First-principles data

thortveitite-type scandium pyrogermanate [C2/m, no. 12], Er$_{\mathrm{Sc}}$ defect, on 1 of 6 sublattice sites
functional: PBEsol
cell spin magnetic moment: 3 μ_B
maximum site-projected spin moment: 2.872 μ_B

Ag1 Bi6 Pt1 [R-3, no. 148]
functional: PBEsol
average DOS within approximately ±0.2 eV of the Fermi level: 0.465 states/eV per atom
G$_H$: 17.12 GPa
Hill-averaged Young's modulus: 46.94 GPa
C$_{11}$: 92.69 GPa
C$_{12}$: 59.19 GPa
C$_{13}$: 50.42 GPa